Calculated properties

Task: estimate the r2SCAN result for an La atom occupying an Ru site in amorphous Ru70Ta30 (arithmetic mean over sites) (remark: not checked against measurements; a learned potential made the glass; only 1 site gave a value; sites were chosen for an easy hop of the host's atom).
Answer: energy barrier for hopping into an adjacent Ru vacancy 0.24 eV

Task: estimate the r2SCAN result for an W atom occupying an Ru site in amorphous Ru46W28N26 (arithmetic mean over sites) (remark: not checked against measurements; a learned potential made the glass; only 2 sites gave a value; sites were chosen for an easy hop of the host's atom).
Answer: energy barrier for hopping into an adjacent Ru vacancy 1.05 eV

Q: What does r2SCAN give for Sb on Ru's site in amorphous Ru72B28 (mean over sites) (remark: not checked against measurements; a learned potential made the glass; only 1 site gave a value; sites were chosen for an easy hop of the host's atom)?
A: The energy barrier for hopping into an adjacent Ru vacancy is 0.68 eV.